Calculated properties

Task: estimate the r2SCAN meta-GGA result for FeNiB<sub>2</sub> (space group No. 31) (uniaxial strain ε = +1.5% along [100]).
Answer: calculated band gap 0.00 eV